Simulation summary

B hopping along the coincidence-site interface of Ir(111) with Si-terminated cubic 3C-SiC(111), 4:3 lattice match, 30° rotation, strains of 1.9% and 1.9% in SiC
functional: RPBE
remark: the same calculation in r2SCAN missed its lab check; an idealized interface
diffusion barrier of interstitial B along [-101]: 1.99 eV
diffusion barrier of interstitial B along [1-21]: 1.99 eV

B diffusion along the Ir(111)/Ti-terminated TiN(111) coincidence interface, 16:13 lattice match, 13.9° rotation, strains of 0.8% and 0.8% in TiN
functional: PBEsol
remark: the same calculation in r2SCAN missed its lab check; an idealized interface
diffusion barrier of interstitial B along [-101]: 2.41 eV
diffusion barrier of interstitial B along [1-21]: 2.41 eV

B hopping along the coincidence-site interface of Cu(111) with Si-terminated cubic 3C-SiC(111), 13:9 lattice match, 13.9° rotation, strains of -1.4% and -1.4% in SiC
functional: PBEsol
remark: the same calculation in r2SCAN missed its lab check; an idealized interface
diffusion barrier of interstitial B along [-101]: 1.43 eV
diffusion barrier of interstitial B along [1-21]: 1.43 eV